First-principles data

RhFeBi2O8 in Cmmm, #65 was studied in DFT-PBEsol (remark: doubtful), where its energy of formation equals -0.98 eV per atom.